Simulation summary

According to DFT-HSE06, NpSn$_{2}$F$_{8}$ [C2/m, no. 12] has a calculated minimum direct band gap of 3.31 eV. At the DFT-HSE06 level, InUBr$_{5}$ [C2/c, no. 15] shows a calculated minimum direct band gap of 2.63 eV. At the DFT-HSE06 level, S$_{5}$I$_{2}$O$_{18}$ [C2/c, no. 15] shows a calculated minimum direct band gap of 4.37 eV, a bandgap calculated with spin–orbit coupling (SOC) of 4.31 eV and a calculated lowest direct energy gap with spin–orbit effects of 4.31 eV. According to r²SCAN+rVV10, Sc$_{2}$Br$_{2}$Cl [C2/m, no. 12] has a calculated minimum direct band gap of 0.97 eV. At the DFT-HSE06 level, Cu(IO3)2 [P21] shows a calculated minimum direct band gap of 3.73 eV and a bandgap calculated with spin–orbit coupling (SOC) of 3.70 eV. According to DFT-HSE06, Tl$_{3}$Mn$_{2}$Cl$_{7}$ [I4/mmm, no. 139] has a calculated minimum direct band gap of 4.76 eV and a bandgap calculated with spin–orbit coupling (SOC) of 4.38 eV. At the r²SCAN+rVV10 level, BiInSn$_{2}$Br$_{8}$ [P$\bar{1}$, no. 2] shows a calculated minimum direct band gap of 2.05 eV and a bandgap calculated with spin–orbit coupling (SOC) of 1.11 eV. At the DFT-HSE06 level, Y3AsO7 [Cmcm] shows a calculated minimum direct band gap of 4.84 eV and a bandgap calculated with spin–orbit coupling (SOC) of 4.61 eV. At the DFT-HSE06 level, KGaSe2 [C2/c] shows a calculated minimum direct band gap of 2.96 eV and a bandgap calculated with spin–orbit coupling (SOC) of 2.95 eV. According to DFT-HSE06, Cu$_{2}$Mn$_{3}$O$_{8}$ [C2/m, no. 12] has a calculated minimum direct band gap of 3.02 eV. At the DFT-HSE06 level, CaB6O10 [P21/c] shows a calculated minimum direct band gap of 7.70 eV and a bandgap calculated with spin–orbit coupling (SOC) of 7.69 eV. At the DFT-HSE06 level, SrPd2P3 [P21/c] shows a calculated minimum direct band gap of 0.73 eV and a bandgap calculated with spin–orbit coupling (SOC) of 0.58 eV. At the DFT-r2SCAN level, Ba$_{2}$Cu$_{3}$ScO$_{6}$ [P4/mmm, no. 123] shows a calculated minimum direct band gap of 0.81 eV. At the DFT-HSE06 level, RbPa$_{2}$SbS$_{8}$ [Cm, no. 8] shows a calculated minimum direct band gap of 1.82 eV, a bandgap calculated with spin–orbit coupling (SOC) of 1.61 eV and a calculated lowest direct energy gap with spin–orbit effects of 1.63 eV. At the DFT-r2SCAN level, BaY$_{2}$Mo$_{4}$O$_{16}$ [C2/c, no. 15] shows a calculated minimum direct band gap of 3.67 eV. At the DFT-HSE06 level, stannic fluoride (SnF$_{4}$) [I4$_{1}$/a, no. 88] shows a calculated minimum direct band gap of 5.74 eV, a bandgap calculated with spin–orbit coupling (SOC) of 5.74 eV and a calculated lowest direct energy gap with spin–orbit effects of 5.74 eV.